Simulation summary

Ni7CoSi2Ge2 (space group Pm) (+2% biaxial strain in (010), no Poisson relaxation) was studied in DFT (r2SCAN), where its density of states within about 0.4 eV of the Fermi level equals 0.446 states/eV per atom, its energy relative to the unstrained cell equals 10.60 meV/atom and its mean in-plane stress, positive in tension equals 7.310 GPa.

Hf6Sb2As (space group P-62m) was studied in r2SCAN+SOC, where its volume equals 20.8 Å³ per atom.

Cr2Co3Sn2 (space group R3m) (+2% biaxial strain in the (0001) plane, other dimensions held) was studied in DFT (PBEsol), where its mean distance to the nearest neighbour equals 2.490 Å, its shortest distance from Cr to its first shell of neighbours equals 2.412 Å and its longest distance from Cr to its first shell of neighbours equals 2.880 Å.

Within DFT (PBEsol), W2Mo3Ni (space group Pmmm) (remark: without LO-TO splitting) is found to have a top optical phonon of 249 cm⁻¹.

AgPt2PdO6 (space group Cmmm) was studied in SCAN, where its reflectance at 589 nm equals 35.12 %, its refractive index at 589 nm equals 3.380, its extinction coefficient at 589 nm equals 1.286, its refractive index at 193 nm equals 1.606 and its extinction coefficient at 193 nm equals 1.675.

AuLuO2 (space group R-3m) was studied in DFT (LDA), where its mean electron mass equals 0.60 electron masses.

Within r2SCAN0, CaB2F8 (space group P-3m1) (biaxially strained by +0.8% in the (0001) plane) is found to have a calculated band gap of 11.47 eV.

Sn3MgO4 (space group I4mm) was studied in rVV10, where its volume equals 18.2 Å³ per atom.

Within DFT (PBEsol), AlCuMgTe3 (space group Cm) is found to have a lowest optical phonon at the zone centre (negative if imaginary) of 43.85 cm⁻¹.

beta-SrSi2 (space group I41/amd) was studied in r2SCAN-L, where its density of states within about 0.2 eV of the Fermi level equals 0.301 states/eV per atom.

Within DFT (LDA), Na2O (sodium oxide) (space group P6_3mc) (remark: doubtful: it includes the strain energy of another functional's geometry) is found to have an energy relative to the R-3m structure of 4.67 meV/atom.

Within r2SCANh, TlScO2 (space group Ima2) is found to have a calculated band gap of 3.62 eV.